DFT results

PBEsol run on PdPtSe4 in No. 14 (remark: doubtful: the cell and its end members may not have kept one structure) finished: ΔE_mix vs. Pa-3 PdSe2 and Pa-3 PtSe2 = -0.334 meV per atom